TS2 of Ti–N bond breaking by HCl(aq), TiF3–NHTi(OH)3 model cluster of an oxidized Ti nitride surface, 3 further explicit waters, etchant at 1 mol/L, its parts already together, a path on which the metal first binds the new group; at this point: Ti-N breaks; ωB97M-V/SMD//B3LYP-D4; Ti-N WBO (bond to leaving group) 0.05; q_IAO(central Ti) 1.50 e; q_IAO(leaving N) -0.86 e